Relaxed structures from a DFT study of Si at the coincidence interface of Mo(110) with β-Si3N4(0001)

They can include metastable forms and reference structures, such as a clean host or a free molecule. Learned potentials proposed many of the starting structures, and made any amorphous part.

A slab (Mo90N64Si49), relaxed in r2SCAN with the first 43 atoms held:
203
Lattice="0 7.7175 0 -13.6428 0 0 0 0 36.51" pbc="T T F"
N -2.222 1.028 15.489
N -11.529 1.501 15.456
N -6.637 1.457 15.515
Si -1.19 2.458 15.539
N -9.056 4.964 15.523
N -4.761 5.199 15.489
N -13.46 5.405 15.544
Si -8.401 1.648 15.637
Si -4.013 3.615 15.604
N -2.261 3.849 15.639
Si -1.586 5.47 15.646
Si -10.848 7.625 15.613
Si -7.99 6.339 15.655
N -9.079 0.025 15.752
Si -12.052 2.371 16.849
Si -2.784 0.249 16.934
Si -5.623 1.343 16.92
N -0.108 2.521 16.851
Si -5.175 6.053 16.932
N -4.514 7.683 16.855
N -8.998 2.539 17.006
N -4.45 2.666 16.996
N -11.335 4.028 17.02
Si -9.538 4.213 17.011
Si -12.49 5.491 16.966
N -6.906 6.341 17.044
N -11.491 6.929 17.059
N -2.11 6.243 17.164
Mo -10.009 7.399 18.808
Mo -0.08 2.378 18.908
Mo -10.734 2.497 18.911
Mo -8.019 2.453 18.875
Mo -2.741 2.455 18.899
Mo -0.84 5.131 18.929
Mo -3.559 5.167 18.913
Mo -12.633 7.645 18.93
Mo -7.268 7.608 18.887
Mo -5.392 2.706 18.978
Mo -6.336 5.132 18.998
Mo -1.684 7.586 19.049
Mo -4.545 7.692 19.109
Mo -11.815 4.852 19.179
Mo -9.018 5.067 19.243
N -2.33 4.401 6.59
Si -11.208 7.326 6.605
N -9.184 0.094 6.712
Si -0.304 1.314 6.844
Si -0.808 3.576 6.802
N -4.927 5.399 6.837
N -1.547 0.092 6.943
N -6.667 1.547 6.895
N -9.132 4.96 6.941
N -12.225 1.161 6.988
Si -8.259 1.451 7.141
Si -3.96 4.15 7.089
N -0.018 5.123 7.105
Si -1.516 5.994 7.133
Si -8.381 6.368 7.148
N -4.548 0.115 8.2
Si -5.613 1.544 8.186
N -4.401 2.911 8.233
N -11.414 3.827 8.239
Si -5.37 6.21 8.22
Si -12.092 2.245 8.338
N -0.33 2.496 8.312
Si -9.623 4.083 8.263
Si -2.814 0.121 8.374
N -8.987 2.43 8.358
Si -12.438 5.251 8.367
N -7.125 6.432 8.359
N -11.438 6.653 8.359
N -2.282 6.23 8.628
N -6.586 1.547 9.737
N -4.889 5.303 9.735
N -9.126 0.015 9.776
N -2.279 1.024 9.763
N -11.645 1.407 9.775
Si -8.376 1.635 9.808
Si -1.293 2.45 9.808
Si -4.077 3.734 9.772
N -2.304 3.853 9.809
N -9.122 4.88 9.791
N -13.445 5.285 9.844
Si -8.084 6.31 9.827
Si -10.894 7.514 9.757
Si -1.568 5.425 9.931
N -4.577 0.021 11.188
Si -2.823 0.188 11.227
Si -5.62 1.455 11.18
Si -12.117 2.277 11.206
N -0.25 2.426 11.206
N -4.549 2.858 11.202
N -11.397 3.882 11.223
Si -9.63 4.067 11.231
Si -5.319 6.132 11.197
N -8.876 2.471 11.252
Si -12.434 5.307 11.263
N -7.078 6.314 11.254
N -2.055 6.322 11.327
N -11.379 6.717 11.253
N -2.291 1.037 12.65
N -11.612 1.441 12.639
N -6.604 1.472 12.642
N -4.816 5.265 12.637
N -9.094 0.028 12.728
Si -8.369 1.635 12.7
Si -1.233 2.451 12.66
Si -4.04 3.679 12.669
N -2.275 3.867 12.696
N -9.106 4.908 12.674
N -13.427 5.343 12.709
Si -8.053 6.324 12.714
Si -10.851 7.565 12.689
Si -1.555 5.473 12.754
N -4.568 0.002 14.106
Si -2.81 0.193 14.088
Si -5.614 1.43 14.081
Si -12.098 2.323 14.053
N -8.863 2.481 14.146
N -0.221 2.451 14.069
N -4.528 2.815 14.108
N -11.379 3.931 14.142
Si -9.603 4.087 14.126
Si -12.421 5.353 14.131
Si -5.288 6.103 14.091
N -7.045 6.314 14.149
N -2.079 6.31 14.181
N -11.358 6.757 14.16
Mo -11.741 1.157 21.086
Mo -9.004 1.202 21.11
Mo -1.758 3.776 21.105
Mo -13.568 6.318 21.148
Mo -6.294 1.241 21.184
Mo -3.562 1.245 21.162
Mo -0.847 1.194 21.208
Mo -12.668 3.71 21.193
Mo -7.189 3.77 21.232
Mo -4.474 3.814 21.184
Mo -10.841 6.347 21.19
Mo -2.661 6.339 21.179
Mo -8.093 6.414 21.231
Mo -5.404 6.361 21.187
Mo -9.903 3.726 21.252
Mo -13.573 2.465 23.394
Mo -10.839 2.469 23.404
Mo -8.106 2.48 23.422
Mo -5.372 2.493 23.407
Mo -2.656 2.499 23.402
Mo -11.758 5.055 23.41
Mo -9.029 5.064 23.431
Mo -6.299 5.059 23.419
Mo -3.564 5.067 23.401
Mo -0.835 5.051 23.394
Mo -12.654 7.619 23.406
Mo -9.943 7.637 23.399
Mo -7.205 7.643 23.4
Mo -4.472 7.64 23.413
Mo -1.747 7.632 23.392
Mo -11.753 1.197 25.629
Mo -9.022 1.201 25.642
Mo -6.293 1.206 25.641
Mo -3.561 1.204 25.63
Mo -0.835 1.201 25.624
Mo -12.66 3.77 25.632
Mo -9.934 3.771 25.634
Mo -7.201 3.776 25.643
Mo -4.472 3.778 25.641
Mo -1.744 3.773 25.627
Mo -13.573 6.345 25.63
Mo -10.842 6.347 25.643
Mo -2.652 6.347 25.633
Mo -8.115 6.351 25.645
Mo -5.382 6.355 25.639
Mo -13.571 2.486 27.871
Mo -10.843 2.49 27.879
Mo -8.116 2.488 27.88
Mo -5.381 2.487 27.879
Mo -2.653 2.486 27.873
Mo -11.754 5.059 27.874
Mo -9.022 5.063 27.883
Mo -6.293 5.06 27.88
Mo -3.564 5.059 27.875
Mo -0.836 5.059 27.875
Mo -12.663 7.633 27.875
Mo -9.936 7.633 27.878
Mo -7.203 7.635 27.881
Mo -4.475 7.631 27.877
Mo -1.747 7.632 27.874
Mo -11.756 1.202 30.004
Mo -9.025 1.204 30.006
Mo -6.293 1.2 30.003
Mo -3.561 1.203 30.005
Mo -0.837 1.203 30.004
Mo -12.66 3.775 30.005
Mo -9.937 3.773 30.005
Mo -7.202 3.776 30.004
Mo -4.47 3.775 30.003
Mo -1.742 3.775 29.999
Mo -13.572 6.346 30.002
Mo -10.843 6.349 30.007
Mo -8.116 6.345 30.005
Mo -5.383 6.347 30.004
Mo -2.654 6.349 30.001
